Calculated properties

According to DFT (r2SCAN), monoclinic (P21/c) Hf0.5Zr0.5O2 with Sn on 6.25% of the cation sites (clamped to the polar phase's (111) plane at -2% biaxial strain, in its own lowest orientation, one quasi-random Hf15Zr15Sn2O64 cell) (remark: not checked against measurements; the monoclinic phase is strongly distorted) has a relative energy with respect to the ferroelectric Pca2_1 film of -18.5 meV per formula unit.

According to HSE06 on r2SCAN+rVV10 geometries, antipolar orthorhombic (Pbca) HfO2 with La on 6.25% of the cation sites and Ta on 6.25% of the cation sites (clamped to the polar phase's (001) plane at +2% biaxial strain, in its own lowest orientation, one quasi-random Hf28La2Ta2O64 cell) (remark: not checked against measurements) has a relative energy with respect to the ferroelectric Pca2_1 film of -8.1 meV per formula unit.

At the r2SCAN+rVV10 level, monoclinic (P21/c) ZrO2 with Ti on 12.5% of the cation sites (clamped to the polar phase's (001) plane at -2% biaxial strain, in its own lowest orientation, one quasi-random Zr28Ti4O64 cell) (remark: not checked against measurements) shows a relative energy with respect to the ferroelectric Pca2_1 film of -33.9 meV per formula unit.

At the r2SCAN+rVV10 level, tetragonal Hf0.5Zr0.5O2:Ti (P42/nmc, Ti at 12.5% of cations) (epitaxially strained to the (111) plane of the polar phase at -2% biaxial strain, in its own lowest-energy orientation, single Hf14Zr14Ti4O64 SQS) (remark: this method missed its lab check; the tetragonal cell is distorted, and is tetragonal only on average) shows a relative energy with respect to the ferroelectric Pca2_1 film of 2.4 meV per formula unit.